Computed values

CdZnO2 (P3m1) by GGA-PBEsol (remark: doubtful) → shear modulus (Hill average) 24.26 GPa, Young's modulus (Hill average) 68.07 GPa, elastic constant C11 143.8 GPa, elastic constant C12 93.45 GPa, elastic constant C13 97.99 GPa, elastic constant C33 200.2 GPa
Hf₂TaNbB₈ (Pmmm, #47) by SevenNet-0 (machine-learned potential) → shear modulus (Hill average) 68.20 GPa, Young's modulus (Hill average) 188.2 GPa, highest zone-centre vibration of the computed cell 660.9 cm⁻¹
In₅AlN₂Sb₄ (Pm, #6) by PET-OMAD-S (machine-learned potential) → shear modulus (Hill average) 20.51 GPa, Young's modulus (Hill average) 54.88 GPa, highest zone-centre vibration of the computed cell 483.8 cm⁻¹, Poisson's ratio (Hill average) 0.338, longitudinal speed of sound in a polycrystal 3.740 km/s, transverse speed of sound in a polycrystal 1.851 km/s
Ba₂SrNb₃O₉ (P3̄m1, #164) by MACE-MPA-0 (machine-learned potential) → shear modulus (Hill average) 72.03 GPa, Young's modulus (Hill average) 187.9 GPa, highest zone-centre vibration of the computed cell 574.8 cm⁻¹, energy of mixing from SrNbO3 and BaNbO3 in the Pm-3m structure 2.603 meV/atom, Poisson's ratio (Hill average) 0.304, longitudinal speed of sound in a polycrystal 6.436 km/s